DFT results

When the elementary step *EtCp → *cyclo[C(CHCH3)CHCHCHCH] + *H over Rh(100) is calculated with optB88-vdW//rev-vdW-DF2 (remark: the same calculation in rev-vdW-DF2 missed its lab check), the activation barrier from the adsorbed reactant is 0.30 eV.